Task: estimate the r²SCAN+rVV10 result for magnesium- and silicon-codoped wurtzite AlN, with 16.7% and 16.7% of cation sites occupied, respectively ((0001) film, 0% epitaxial strain, one Al32Mg8Si8N48 SQS supercell).
Answer: average Born effective charge of N perpendicular to the c axis -2.52 e and average Born effective charge of N along the c axis -2.66 e

Task: estimate the ωB97M-V//PBE0-D3(BJ) result for the gas-phase reaction Si(NH2)2(NMe2)2 → Si(NH2)(NMe2)2 + NH2 (remark: not checked against measurements).
Answer: bond dissociation enthalpy at 298 K 475.7 kJ mol⁻¹, free energy change ΔG for the reaction at 298 K, 1 bar 417 kJ mol⁻¹, free energy change ΔG for the reaction at 500 K, 1 bar 378 kJ mol⁻¹ and free energy change ΔG for the reaction at 700 K, 1 bar 340 kJ mol⁻¹

Q: What does DFT (r2SCAN) give for interstitial H at the Si-terminated CoSi2(111)–N-terminated WC-type TaN(0001) coincidence boundary (0.86 nm² of interface per solute atom, surface cell ratio 7:12, relative rotation 10.9°, residual TaN strain -2.2% / -2.2%) (remark: not checked against measurements; an idealized interface, with no sites tried inside the TaN; a lower structure may exist; the clean interface may be only metastable; the conductor would break within itself first; the fracture surfaces are metastable)?
A: The free surface segregation energy, bulk CoSi2 interstitial site → TaN fracture surface (negative when surface-bound) is -2.21 eV.

Task: estimate the harmonic transition-state theory on rev-vdW-DF2 result for the reaction N2H4* → NH2NH* + H* on Ir(111) (remark: this method missed its lab check on barriers).
Answer: log10(k_1/s⁻¹), forward step, T = 200 °C 7.1, log10(k_1/s⁻¹), forward step, T = 300 °C 8.1, log10(k_1/s⁻¹), forward step, T = 400 °C 8.8, common logarithm of the rate constant of the back reaction in s⁻¹ per site, at 300 °C and unit coverages 4.6 and common logarithm of the reaction probability per molecule striking the surface from the gas at 300 °C 0.0

Task: estimate the DFT (r2SCAN) result for In on Ga's site next to interstitial H in wurtzite GaN (P63mc) (charge +1, Cs symmetry, local vibrational mode: the 5th highest of 6, mostly of atoms other than the defect's H, in a phonon gap).
Answer: fraction of the mode's kinetic energy on one N atom 1.03 Å from the defect H atom 0.78

Task: estimate the transition-state theory on r²SCAN+rVV10 (no better than guessing on published processes) result for the initial uptake of MoO2Cl2 after the inhibitor trichloro(propyl)silane (100 Pa; a layer with a one-molecule gap in each cell wherever it stays) on bare Mo(110) versus amorphous Si3N4 with 4.3 NH2 and 4.3 NH per nm² (precursor at 10 Pa) (remark: this method missed its lab check on sticking probabilities; first steps on ideal surfaces, not a film's selectivity; one patch of a glass that a learned potential made; the slab has a lower form; this approach missed its lab check on selectivity; uptake on Mo(110) may be too high; uptake on Si3N4 is rough).
Answer: log10 of the Mo(110)/Si3N4 uptake rate ratio at 250 °C 8.2 and log10 of the Mo(110)/Si3N4 uptake rate ratio at 400 °C 7.3

Task: estimate the transition-state theory on r²SCAN-D4//PBE0-D3(BJ) result for the gas-phase reaction AlMe3 + HF → AlMe2F + CH4 (remark: not checked against measurements; the reactants first form a complex; the barrier from the reactants' complex may be much higher; at the collision or kT/h limit).
Answer: lg(k′/s⁻¹) at 200 °C and 100 Pa coreactant partial pressure, pseudo-first-order 7.0

Task: estimate the r²SCAN on r²SCAN+rVV10 geometries result for an F atom (bonded to Ti; accepting an H bond from O; one of 4 alike) of intact adsorbed TiF4 on SiO2 (amorphous, 4.1 surface OH per nm²) (θ = 0.69 nm⁻²) (remark: one small patch, and a learned potential made the glass; the surface is metastable, as it has a lower form).
Answer: F Bader charge (ground state) -0.72 e, Bader charge of F with the core hole (hole charge included) 0.01 e, Bader electrons gained by the adsorbate upon core-hole creation (overestimates the charge transfer) 0.12 and peak-to-peak variation of the initial-state fluorine 1s shift among like atoms 0.39 eV